half-Heusler TiPtGe [F-43m], +0.75% uniaxial strain along [110] by mBEEF → calculated E<sub>g</sub>^dir 1.929 eV
Al6P2AsSb3 [P3m1] by vdW-DF3-opt2 → calculated E<sub>g</sub>^dir 0.252 eV
Sc2InYN4 [R-3m] by optB86b-vdW → conduction-band effective mass 0.40 mₑ
H6 Mg2 Sr1 [P-31m], -2.25% biaxial (11-20) strain at constant perpendicular cell length by vdW-DF-C09 → calculated E<sub>g</sub>^dir 2.912 eV
Ti3Zr [Pmm2] by r2SCAN → density of states within about 0.2 eV of the Fermi energy 0.997 states/eV per atom, mean carrier speed at the Fermi energy 2.665 10⁵ m/s, direction-averaged ω<sub>p</sub> 3.589 eV, ρ × λ (directional average) 13.66 10⁻¹⁶ Ω m²
Ag2 Ga4 Hg1 Y2 Zn1 [C222] by PBEsol → softest optical mode frequency at q = 0 (negative if unstable) 42.06 cm-1
O4 Sc1 V1 [P2/c], uniaxial strain ∥ [010]: -0.8% by PBEsol (remark: doubtful: two programs disagree under PBEsol) → static dielectric constant ε<sub>0</sub> 34.0
RuCoPbO6 [P312], at 2 GPa by r2SCAN → density of states within about 0.2 eV of the Fermi energy 0.348 states/eV per atom, spin polarization near the Fermi level 64.97 %, maximum local spin moment 1.042 Bohr magnetons